[ωB97M(2) with measured sublimation enthalpies and rev-vdW-DF2's formation energy of the solid] reaction 1/2 [NiCl2]2(g) + 6 SiH3Cl(g) → NiSi2(s) + 4 SiH2Cl2(g) + 5 H2(g) (remark: the same calculation in ωB97M-V missed its lab check): reaction enthalpy at 298 K = -3.59 eV